According to r2SCAN+rVV10, a C atom (in a molecule with no bond to the surface; bonded to 2 O and C) of intact adsorbed CF3COOH on SiO$_2$(101) (α-cristobalite, single SiOH: 4.9 nm⁻²) (surface coverage 0.61 nm⁻²) has a shortest bond length C-O of 1.22 Å, a longest bond length C-O of 1.30 Å, a bond length C-C of 1.55 Å and a height above the adsorbate-free surface's top heavy atom of 1.4 Å.

At the r2SCAN+rVV10 level, a C atom (in C2F3O2; bonded to 2 O and C) of reacted CF3COOH (split into C2F3O2 (on Hf) and H (on O)) on hydroxylated monoclinic HfO$_2$ (-111) facet with 2.3 terminal OH and 2.3 μ-OH groups per nm² (surface coverage 0.76 nm⁻²) (remark: other products may be lower) shows a shortest bond length C-O of 1.24 Å, a longest bond length C-O of 1.26 Å, a bond length C-C of 1.55 Å and a height above the adsorbate-free surface's top heavy atom of 0.7 Å.

According to r2SCAN+rVV10, a C atom (bonded to 2 O, and to 2 Mo of the surface) of intact adsorbed CO2 on Mo(110), with half a layer of O in threefold hollows (2×1) (coverage 0.89 per nm²) has a shortest bond length C-O of 1.26 Å, a longest bond length C-O of 1.35 Å, a shortest bond length C-Mo (to the surface) of 2.09 Å, a longest bond length C-Mo (to the surface) of 2.39 Å and a height above the adsorbate-free surface's top heavy atom of 0.4 Å.

According to r2SCAN+rVV10, a C atom (bonded to 2 O and C, and to N of the surface) of intact adsorbed acetic acid on bare, unpassivated (10-10) GaN (surface coverage 1.01 nm⁻²) (remark: at best metastable, as a reacted form is lower) has a shortest bond length C-O of 1.40 Å, a longest bond length C-O of 1.41 Å, a bond length C-C of 1.52 Å, a bond length C-N (to the surface) of 1.54 Å and a height above the adsorbate-free surface's top heavy atom of 1.5 Å.